Computed values

| crystal | symmetry | case | theory | isotropic ¹³C hyperfine coupling a [MHz] | axial ¹³C hyperfine coupling b (A∥ = a + 2b) [MHz] | net spin on the atom (in its Voronoi cell) [electrons] | net s spin on the atom (in its PAW sphere) [electrons] | net p spin on the atom (in its PAW sphere) [electrons] |
|---|---|---|---|---|---|---|---|---|
| 4H-SiC | - | nearest-neighbor Cl(C)–As(Si) pair, 4H polytype, charge -1, spin 1/2, on the hexagonal site of C and the hexagonal site of Si, about C1 symmetry, nucleus: C with 4 Si at 1.88 to 1.89 Å, 4.42 Å from the atom with the most spin | DFT-HSE06 | 24.9 | 1.25 | 0.014 | 0.004 | 0.006 |
| C | Fd-3m | Al on C's site next to Al on C's site, charge +1, spin 1/2, about Cs symmetry, nucleus: C with 4 C at 1.53 to 1.56 Å, 2.4 Å from the atom with the most spin | DFT-HSE06 | 15.7 | 4.65 | 0.033 | 0.003 | 0.024 |